First-principles data

Within r2SCAN+rVV10, perovskite BaTiO3 with 1 Ga for Ti and 1 Nb for Ti in 8 formula units (lowest arrangement found, stress-free, space group Cm) (remark: not checked against measurements) is found to have an average bond length at the Ba sites of 2.833 angstrom, a minimum first-shell bond length R$_{min}$ of Ba of 2.756 angstrom, an effective CN of Ba atoms of 11.9, a largest Ba displacement magnitude u$_{max}$ from ideal positions of 0.11 angstrom, an average bond length at the Ti sites of 1.957 angstrom and a minimum first-shell bond length R$_{min}$ of Ti of 1.848 angstrom.
(Y, Ta) co-doped BaTiO$_3$ perovskite (1 Y and 1 Ta on Ti sites per 8 f.u.) (stress-free Cm structure, most stable atomic arrangement found) was studied in r2SCAN+rVV10 (remark: not checked against measurements), where its average bond length at the Ba sites equals 2.873 angstrom, its minimum first-shell bond length R$_{min}$ of Ba equals 2.762 angstrom, its effective CN of Ba atoms equals 11.7, its largest Ba displacement magnitude u$_{max}$ from ideal positions equals 0.16 angstrom, its average bond length at the Ti sites equals 1.921 angstrom and its minimum first-shell bond length R$_{min}$ of Ti equals 1.797 angstrom.
Within r2SCAN+rVV10, perovskite BaTiO$_3$ with 3 Ti replaced by Sn in a supercell of 8 formula units (SQS, no configurational averaging, zero stress, space group: Cm) (remark: not checked against measurements) is found to have an average bond length at the Ba sites of 2.863 angstrom, a minimum first-shell bond length R$_{min}$ of Ba of 2.787 angstrom, an effective CN of Ba atoms of 11.9, a largest Ba displacement magnitude u$_{max}$ from ideal positions of 0.09 angstrom, an average bond length at the Sn sites of 2.058 angstrom and a minimum first-shell bond length R$_{min}$ of Sn of 2.024 angstrom.
Within r2SCAN+rVV10, perovskite BaTiO3 with 5 Sn for Ti in 8 formula units (one quasi-random cell, stress-free, space group Amm2) (remark: not checked against measurements) is found to have an average bond length at the Ba sites of 2.883 angstrom, a minimum first-shell bond length R$_{min}$ of Ba of 2.827 angstrom, an effective CN of Ba atoms of 12.0, a largest Ba displacement magnitude u$_{max}$ from ideal positions of 0.06 angstrom, an average bond length at the Ti sites of 1.950 angstrom and a minimum first-shell bond length R$_{min}$ of Ti of 1.842 angstrom.
Within r2SCAN+rVV10, (Al, Ta) co-doped BaTiO$_3$ perovskite (1 Al and 1 Ta on Ti sites per 8 f.u.) (stress-free Cm structure, most stable atomic arrangement found) (remark: not checked against measurements) is found to have an average bond length at the Ba sites of 2.823 angstrom, a minimum first-shell bond length R$_{min}$ of Ba of 2.749 angstrom, an effective CN of Ba atoms of 11.9, a largest Ba displacement magnitude u$_{max}$ from ideal positions of 0.11 angstrom, an average bond length at the Ti sites of 1.963 angstrom and a minimum first-shell bond length R$_{min}$ of Ti of 1.857 angstrom.
Within r2SCAN+rVV10, a perovskite SrTiO$_3$/BaTiO$_3$ (110) superlattice (1/3 cation-layer stacking, stress-free, Pm symmetry) (remark: not checked against measurements) is found to have an average bond length at the Ba sites of 2.820 angstrom, a minimum first-shell bond length R$_{min}$ of Ba of 2.755 angstrom, an effective CN of Ba atoms of 11.9, a largest Ba displacement magnitude u$_{max}$ from ideal positions of 0.09 angstrom, an average bond length at the Sr sites of 2.773 angstrom and a minimum first-shell bond length R$_{min}$ of Sr of 2.691 angstrom.
Within r2SCAN+rVV10, the perovskite phase of BaTiO$_3$ (pseudomorphic (110) layer, equibiaxial strain 0%, crystal symmetry R3m) (remark: not checked against measurements) is found to have an average bond length at the Ba sites of 2.831 angstrom, a minimum first-shell bond length R$_{min}$ of Ba of 2.770 angstrom, an effective CN of Ba atoms of 11.9, a largest Ba displacement magnitude u$_{max}$ from ideal positions of 0.10 angstrom, an average bond length at the Ti sites of 1.952 angstrom and a minimum first-shell bond length R$_{min}$ of Ti of 1.878 angstrom.
Within r2SCAN+rVV10, perovskite SrTiO3 with 3 Ba for Sr in 4 formula units (lowest arrangement found, (111) film at +2% biaxial strain, space group Pm) (remark: not checked against measurements; for one orientation of the dopants) is found to have an average bond length at the Ba sites of 2.846 angstrom, a minimum first-shell bond length R$_{min}$ of Ba of 2.748 angstrom, an effective CN of Ba atoms of 11.8, a largest Ba displacement magnitude u$_{max}$ from ideal positions of 0.13 angstrom, an average bond length at the Sr sites of 2.800 angstrom and a minimum first-shell bond length R$_{min}$ of Sr of 2.659 angstrom.
the rock-salt phase of BaO (stress-free, space group Fm-3m) was studied in r2SCAN+rVV10 (remark: not checked against measurements), where its average bond length at the Ba sites equals 2.761 angstrom, its minimum first-shell bond length R$_{min}$ of Ba equals 2.761 angstrom, its effective CN of Ba atoms equals 6, its largest Ba displacement magnitude u$_{max}$ from ideal positions equals 0.00 angstrom and its largest O displacement magnitude u$_{max}$ from ideal positions equals 0.00 angstrom.
perovskite BaTiO$_3$ with 5 Ti replaced by Zr in a supercell of 8 formula units (one quasi-random cell, stress-free, space group Amm2) was studied in r2SCAN+rVV10 (remark: not checked against measurements; functionals give different space groups), where its average bond length at the Ba sites equals 2.917 angstrom, its minimum first-shell bond length R$_{min}$ of Ba equals 2.828 angstrom, its effective CN of Ba atoms equals 11.9, its largest Ba displacement magnitude u$_{max}$ from ideal positions equals 0.09 angstrom, its average bond length at the Ti sites equals 1.942 angstrom and its minimum first-shell bond length R$_{min}$ of Ti equals 1.832 angstrom.
Within r2SCAN+rVV10, perovskite SrTiO3 with 1 Ba for Sr in 4 formula units ((001) film at +1% biaxial strain, space group Pmm2) (remark: not checked against measurements; for one orientation of the dopants) is found to have an average bond length at the Ba sites of 2.807 angstrom, a minimum first-shell bond length R$_{min}$ of Ba of 2.742 angstrom, an effective CN of Ba atoms of 11.9, a largest Ba displacement magnitude u$_{max}$ from ideal positions of 0.08 angstrom, an average bond length at the Sr sites of 2.769 angstrom and a minimum first-shell bond length R$_{min}$ of Sr of 2.675 angstrom.
Within r2SCAN+rVV10, perovskite BaTiO$_3$ with 3 Ti replaced by Zr in a supercell of 8 formula units (SQS, no configurational averaging, zero stress, space group: Cm) (remark: not checked against measurements) is found to have an average bond length at the Ba sites of 2.884 angstrom, a minimum first-shell bond length R$_{min}$ of Ba of 2.784 angstrom, an effective CN of Ba atoms of 11.8, a largest Ba displacement magnitude u$_{max}$ from ideal positions of 0.13 angstrom, an average bond length at the Zr sites of 2.085 angstrom and a minimum first-shell bond length R$_{min}$ of Zr of 2.036 angstrom.
perovskite SrTiO$_3$ with 3 Sr replaced by Ba in a supercell of 4 formula units (lowest arrangement found, (001) film clamped to the lattice of SrVO3, space group P4mm) was studied in r2SCAN+rVV10 (remark: not checked against measurements; functionals give different forms of the perovskite cell; for one orientation of the dopants), where its average bond length at the Ba sites equals 2.787 angstrom, its minimum first-shell bond length R$_{min}$ of Ba equals 2.707 angstrom, its effective CN of Ba atoms equals 11.2, its largest Ba displacement magnitude u$_{max}$ from ideal positions equals 0.20 angstrom, its average bond length at the Sr sites equals 2.727 angstrom and its minimum first-shell bond length R$_{min}$ of Sr equals 2.632 angstrom.